crystal; space group; system; method; remark; result
gaseous TiEtCl3; -; name: trichloro(ethyl)titanium; G0W0@ωB97X-D3(BJ)//ωB97X-D3(BJ); not checked against measurements; "binding energy of occupied level 13 (counted from the highest, with levels of like energy grouped) 24.5 eV; binding energy of occupied level 14 (counted from the highest, with levels of like energy grouped) 24.6 eV"
monoclinic zirconium dioxide; -; pair made of nitrogen at the oxygen position and niobium at the zirconium position, charge +1, spin 1/2, on the O site with 3 Zr at a mean 2.09 Å, about C1 symmetry, nucleus: N with 1 Nb at 2.02 Å and 2 Zr at 2.19 to 2.25 Å, part of the defect and with the most spin; hybrid DFT (HSE06); this charge is never the stable one; "principal ¹⁴N hyperfine value (smallest in size) -17.1 MHz; principal ¹⁴N hyperfine value (middle in size) -17.7 MHz; principal ¹⁴N hyperfine value (largest in size) 90.9 MHz; core-polarization part of the isotropic ¹⁴N hyperfine coupling -37.4 MHz"
amorphous In-Ga oxide (In:Ga = 1:5); -; Ga atom (bonded to 4 O at 1.81 to 1.92 Å), defect-free, quenched sample 7; DFT (r2SCAN); "such values missed their lab check; a learned potential made the glass"; "quadrupole coupling C_Q of ⁷¹Ga 17.5 MHz; field-gradient asymmetry η 0.83"
a free-standing (111) film of 6 cation layers cut from monoclinic (P21/c) Hf0.5Zr0.5O2; -; Hf and Zr in alternate planes, bare, doped with 1 La for Hf and 1 interstitial H per 49 Å² cell, dopants in the second cation layer; one-shot HSE06 on r2SCAN+rVV10 orbitals and geometries; not checked against measurements; solution energy (taking up hexagonal La2O3 and H2O and giving off monoclinic HfO2) -0.088 eV per La
polar orthorhombic (Pca21) HfO2 with Mg on 6.25% of the cation sites and compensating vacancies on 3.12% of the O sites; -; (111) film at -2% biaxial strain, one quasi-random Hf30Mg2O62 cell, uniform polarization reversal through the tetragonal structure; DFT (PBEsol); "not checked against measurements; the tetragonal structure is distorted"; "switching barrier 37.3 meV per formula unit; energy of the reversed state relative to the start, with the dopants left in place 11.9 meV per formula unit; spontaneous polarization (half the charge switched along c) 48.5 μC/cm²"
RhAl; Pm-3m; Sc on Rh's site, rich limits set by the pure elements or spontaneous vacancies, ignoring other compounds; PBEsol on r2SCAN geometries; "not checked against measurements; may not be converged with the cell's size"; "solution energy (Rh-rich, Sc from bulk Sc) 2.38 eV; solution energy (Al-rich, Sc from bulk Sc) 0.44 eV"
α-cristobalite SiO₂(101) with a single-silanol density of 4.9 nm⁻²; -; "band of the O-H stretch of weakly hydrogen-bonded OH bonded to Si (the lower in wavenumber of 2 such; 2 modes per cell) at the reacting site before the step O-H* + HfCp(NMe2)3 → O-Hf(C5H5)(NMe2)2* + HNMe2, slab model with a cell area of 1.6 nm²"; r2SCAN+rVV10; "such values missed their lab check in r2SCAN+rVV10; rough for a hydrogen-bonded group"; anharmonic wavenumber (Morse estimate) 3499 cm-1
the reaction CH3OH* → CH3* + OH* on Ru(0001) precovered with 5.9 Cl per nm²; -; 1.02 nm² cell; optB88-vdW//rev-vdW-DF2; not checked against measurements; reaction energy (each species adsorbed separately) -0.05 eV
amorphous 2:1:2 indium-gallium-zinc oxide; -; "Ga atom (bonded to 4 O; 3.67 Å from the defect) at an O vacancy (charge 0; the missing O was bonded to 1 In, 1 Ga and 1 Zn; nearest metals Ga at 1.7 Å, Zn at 1.8 Å, Zn at 2.6 Å, In at 2.9 Å and Ga at 3.7 Å)"; DFT (r2SCAN); "such values missed their lab check; a learned potential made the glass"; "quadrupole coupling C_Q of ⁷¹Ga 17.6 MHz; field-gradient asymmetry η 0.43"
Si(111) surface with H termination; -; "reaction GeCl4(g) + H* → GeCl3* + HCl(g) (exchange with a surface group; the two bonds swap partners) at a surface Si atom, 1.15 nm² simulation cell"; transition-state theory on rev-vdW-DF2//r2SCAN+rVV10; not checked against measurements; "log10 of the rate of crossing the barrier in s⁻¹ (from the gas at 1 Torr, per free site, 400 °C) -10.3; log10 of the rate of crossing the barrier in s⁻¹ (from the gas at 1 Torr, per free site, 600 °C) -7.3; log10 of the rate of crossing the barrier in s⁻¹ (from the gas at 1 Torr, per free site, 800 °C) -5.3; log10 of the rate of crossing the barrier in s⁻¹ (from the gas at 1 Torr, per free site, 1000 °C) -3.9; log10 of the rate constant of crossing the barrier in s⁻¹ (from the adsorbed state, 400 °C) -1.2; log10 of the rate constant of crossing the barrier in s⁻¹ (from the adsorbed state, 600 °C) 2.1"
transition state of the gas-phase reaction Mo(N(CH3)2)4 + Si(NH2)4 → Mo(NHSi(NH2)3)(N(CH3)2)3 + HN(CH3)2; -; "singlet path; second reactant: a molecular model of an amino group; surface modeled: silicon nitride"; ωB97X-D3(BJ); another of the model's groups binds in the highest saddle, which may lie too low; "H-N distance (forming bond) 1.38 Å; H-N Mayer bond order (forming bond) 0.34"
Al₇N₈Sc; Cm, No. 8; rhenium at the aluminum position, ordered alloy, Wyckoff position 2a, coordinated by 4 N at an average distance of 1.91 Å; DFT (r2SCAN); the spin is unsure; "unpaired electrons (charge +4) 0.0; unpaired electrons (charge +3) 1; unpaired electrons (charge +2) 2; local moment on the Re atom (charge +3, in its PAW sphere) 0.75 μB; local moment on the Re atom (charge +2, in its PAW sphere) 1.52 μB"
monolayer of WS2; -; one impact of a neutral 15 eV Ar atom, incident along the normal, aimed at a point 0.1 Å from the highest atom, which is S, on a line that passes 0.10 Å from S at the top and 1.73 Å from W 1.6 Å below the top, slab at 0 K, depths below the host's highest atom, negative above it; r2SCAN molecular dynamics; one trajectory, not a mean; "gain in potential energy (at 1.3 fs) -0.01 eV; gain in potential energy (at 8.9 fs) 0.10 eV; gain in potential energy (at 16.7 fs) 1.11 eV; gain in potential energy (at 25.1 fs) 5.58 eV; gain in potential energy (at 29.4 fs) 7.77 eV; gain in potential energy (at 58.5 fs) 8.99 eV"
cubic SrTiO₃:Ta (Pm-3m) with Ta_Ti on 3.7% of Ti sites, 6.2×10²⁰ cm⁻³; -; periodic dopants in charge state q = 0, undoped lattice parameters from r2SCAN, w/o SOC; LAK on r2SCAN geometries; "not checked against measurements; forms that distort the whole host were lower"; "shift on doping of the lowest level into which the valence band edge splits -0.152 eV; spectral weight of the lowest level into which the valence band edge splits 11 %; shift on doping of the second-lowest level into which the valence band edge splits -0.034 eV; spectral weight of the second-lowest level into which the valence band edge splits 89 %"
interstitial H in amorphous Ga-Zn-O with an Ga/Zn atomic ratio of 1/2; -; sample #1, 156 atoms; DD-PBE0 + transition-state theory with r2SCAN prefactors; "a learned potential made the glass; the activation energy is too high, to judge by measurements"; "log10 of the defect's diffusivity in cm²/s (at 100 °C, Fermi level at the conduction band minimum, with trapping at charge -1) -23.8; log10 of the defect's diffusivity in cm²/s (at 200 °C, Fermi level at the conduction band minimum, with trapping at charge -1) -18.9; log10 of the defect's diffusivity in cm²/s (at 300 °C, Fermi level at the conduction band minimum, with trapping at charge -1) -15.6; log10 of the defect's diffusivity in cm²/s (at 400 °C, Fermi level at the conduction band minimum, with trapping at charge -1) -13.4"
α-quartz GeO2; P3121; N on O's site next to N on O's site, charge +1, spin 1/2, about C1 symmetry, nucleus: Ge with 3 O at 1.72 to 1.75 Å and 1 N at 1.96 Å, 3.04 Å from the atom with the most spin; DD-PBE0 on HSE06 geometries; the isotropic part lacks core polarization; "isotropic ⁷³Ge hyperfine coupling a 4.50 MHz; axial ⁷³Ge hyperfine coupling b (A∥ = a + 2b) -0.63 MHz"
H₁₂Si₁₀₈ model of a-Si:H with 10% H; -; reaction Si-H + CH3OH → Si-OCH3 + H2 of one molecule with one Si-H bond, low-product site with a 1.49 Å Si–H bond, target Si bound to 1 H and 3 Si, leaving H bound to 1 Si; transition-state theory on r2SCAN+rVV10; "not checked against measurements; a learned potential made the glass; some cells of the glass have a lower form; may be several orders of magnitude too high; no tunnelling or back reaction"; log10 of the rate per bond in s⁻¹ (in equilibrium with the gas at 1 bar, 25 °C) -14.7
a-InGaO (In:Ga = 1:2); -; "O atom (bonded to 1 In and 2 Ga; 3.88 Å from the defect) at interstitial H (charge +1; as a hydroxyl; nearest metals Ga at 2.4 Å, In at 2.8 Å, Ga at 2.8 Å, In at 3.0 Å and Ga at 3.1 Å)"; DFT (r2SCAN); "such values missed their lab check; a learned potential made the glass"; "quadrupole coupling C_Q of ¹⁷O 6.05 MHz; field-gradient asymmetry η 0.02"
clean wz-ZnO(101̄0) surface; -; ordered monolayer of the thiol C6HF5S (R-SH → RS* + H*, R = pentafluorophenyl, H* on a surface anion), coverage 2.98 molecules nm⁻², 1 per surface cell; rev-vdW-DF2; "this kind of calculation missed its lab check; such tilts were far too large"; tilt of the tails from the surface normal 43 degrees
a-InZnO (In:Zn = 1:5); -; "Zn atom (bonded to 4 O; 2.10 Å from the defect) at an O vacancy holding one H (charge +1; as H on metal; the missing O was bonded to 4 Zn; nearest metals Zn at 1.9 Å, Zn at 2.0 Å, Zn at 2.1 Å, Zn at 2.1 Å and Zn at 3.5 Å)"; HSE06 on r2SCAN geometries; "such values missed their lab check; a learned potential made the glass"; quadrupole coupling C_Q of ⁶⁷Zn 19.9 MHz
gas-phase dissociation Mo(CO)5(NMe3)⁺ → Mo(CO)4(NMe3)⁺ (rearranged) + CO; -; -; ωB97M-V//ωB97X-D3(BJ); "not checked against measurements; far from the other functionals"; dissociation energy at 0 K 1.21 eV
corundum (aluminum oxide); -; pair made of zirconium at the aluminum position and a hydrogen interstitial defect, charge -2, spin 1, about C3 symmetry, nucleus: Al with 1 H at 1.61 Å and 6 O at 1.88 to 2.15 Å, 3.4 Å from the atom with the most spin; r2SCAN on HSE06 geometries; -; "quadrupole coupling eQVzz/h of ²⁷Al -1.66 MHz; net spin on the atom (in its Voronoi cell) -0.003 electrons"
amorphous In-Zn oxide (In:Zn = 1:2); -; "O atom (bonded to 2 In and 1 Zn; 1.52 Å from the defect) at interstitial H (charge -1; as a hydroxyl; nearest metals Zn at 2.3 Å, Zn at 2.5 Å, In at 2.6 Å, In at 2.6 Å and In at 2.8 Å)"; DFT (r2SCAN); "such values missed their lab check; a learned potential made the glass; it may ionize in a larger cell; metals trap two of the electrons, and in HSE06 such forms are almost never as stable as charge +1; includes a lasting rearrangement of the glass"; "quadrupole coupling C_Q of ¹⁷O 3.09 MHz; field-gradient asymmetry η 0.66"
cubic gallium(III) phosphide; -; mercury at the gallium position, charge -1, atom: P with 3 Ga at 2.32 Å and 1 Hg at 2.49 Å, 2.5 Å from the defect; DFT (r2SCAN); -; "Bader charge of P (ground state) -0.70 e; change in the Bader charge of P (from the perfect crystal) 0.10 e"